## K2WCl6 [C2/m]
r2SCAN+U+rVV10 results
formation energy from the elements: -1.65 eV/atom
experiment: K2WCl6 (Fm-3m): formation enthalpy = -1380 kJ/mol, or -1.589 eV/atom (single crystal, 298 K)